DFT results

Calculations on the Zr-Tc-In compound Zr₂TcIn (P4/mmm) with r²SCAN+rVV10 yield a bulk elastic modulus of 135 GPa.